KS₂Se₂SiY in P2₁, no. 4 by MACE-MPA-0 (machine-learned potential) -> G_Hill 12.03 GPa, Hill-averaged Young's modulus 30.71 GPa, highest Γ-point phonon frequency of the simulation cell 509.0 cm⁻¹, energy relative to the composition-weighted average of KYSiS₄ and KYSiSe₄ in their P21 forms 0.900 meV/atom, Poisson's ratio (Hill) 0.276, polycrystalline longitudinal elastic wave velocity v_l 3.449 km/s
GaMg₂N₄P in Pmn2₁, no. 31 by GGA-PBEsol -> G_Hill 82.48 GPa, Hill-averaged Young's modulus 211.9 GPa, Poisson's ratio (Hill) 0.284, polycrystalline longitudinal elastic wave velocity v_l 8.412 km/s, polycrystalline shear wave velocity 4.616 km/s, Debye temperature Θ_D from the average sound velocity 688.7 K
Ba₂In₂O₅ in C2/m, no. 12 by GGA-PBEsol -> G_Hill 37.27 GPa, Hill-averaged Young's modulus 96.47 GPa, Poisson's ratio (Hill) 0.294, polycrystalline longitudinal elastic wave velocity v_l 4.473 km/s, polycrystalline shear wave velocity 2.415 km/s
ordered Cs₀.₅Rb₀.₅AuS₂ in P4/m, no. 83 by GGA-PBEsol -> G_Hill 12.77 GPa, Hill-averaged Young's modulus 32.90 GPa, highest Γ-point phonon frequency of the simulation cell 327.3 cm⁻¹, energy relative to the composition-weighted average of RbAuS₂ and CsAuS₂ in their P4/mbm forms 1.279 meV/atom, Poisson's ratio (Hill) 0.288, polycrystalline longitudinal elastic wave velocity v_l 2.764 km/s